Calculated properties

- SrW5Ge3 (Cmcm): r²SCAN energy of formation 0.10 eV per atom
- La3Co4Ge4 (I4/mmm): r²SCAN bulk modulus 67 GPa
- AlNbN2 (P6_3/mmc), (10-10) slab: r²SCAN work function 3.35 eV
- CuSn3As5 (P63/mmc): r2SCAN+rVV10 volume 25.2 Å³ per atom
- MgFeHfVO6 (R3): r2SCAN+U density 6.26 g/cm³
- Nb2Te5 (P2_1/m): r2SCAN+rVV10 density 7.04 g/cm³, energy above competing phases 10 meV/atom, cohesive energy 4.20 eV/atom, states at Fermi level 0.16 per eV per atom
- trizinc diphosphate (Zn3(PO4)2) (P-1): HSE06 computed band gap 5.20 eV
- Mo6AgC (P4mm): r²SCAN net moment 0.00 μB per atom
- Mn3CoPd2 (P4/mmm), (102) surface: r²SCAN surface energy 1.82 J/m²
- Ba6Si2OS (C2/m): HSE06 computed band gap 0.00 eV
- PtAg (P63/mmc): r²SCAN density 15.68 g/cm³, cohesive energy 4.35 eV/atom, states at Fermi level 0.39 per eV per atom
- ScWGe2 (P2_1/m): r²SCAN volume 16.9 Å³ per atom
- MnFe3B3 (Pnma): r²SCAN density 6.99 g/cm³, energy above competing phases 26 meV/atom, cohesive energy 5.41 eV/atom, states at Fermi level 0.39 per eV per atom
- SrFe6Sb (C2/m): r²SCAN density 6.16 g/cm³, energy above competing phases 69 meV/atom, cohesive energy 4.26 eV/atom, states at Fermi level 0.61 per eV per atom
- RuIrTaSe6 (Pmn2_1): r²SCAN energy of formation -0.64 eV per atom
- FeScGeSe5 (Cmc2_1): r2SCAN+rVV10 volume 25.0 Å³ per atom
- TaSn (P-3m1): r²SCAN density 9.37 g/cm³, energy above competing phases 82 meV/atom, cohesive energy 5.58 eV/atom
- Ti7MnAl24 (P4/mmm): r²SCAN energy of formation -0.41 eV per atom
- Ba2Ti5O9 (Pmm2): a test of r2SCAN+U's magnetic order (no splitting calculated) (remark: not an altermagnet) mean altermagnetic splitting in HSE06 0.000 eV
- In2SiTe5 (P-1), spin polarization neglected: r2SCAN+rVV10 energy of formation -0.24 eV per atom
- Sb2B4O5F8 (P1): r2SCAN+rVV10 bulk modulus 24 GPa
- RuIrO3 (Pm): r²SCAN energy of formation -0.89 eV per atom
- Zn3AlCrN4 (Pmn21): r²SCAN (remark: the magnetic order is undecided) largest atomic moment 0.92 μB, magnetisation 0.11 T, size of the spin polarisation at Fermi level 85 %, lead of parallel spins over the best other order 0.0 meV per magnetic atom
- Ba5SrNd2Fe4O15 (Cc): r2SCAN+U+rVV10 (remark: 4f moments left out; the magnetic order is undecided) net moment 0.37 μB per atom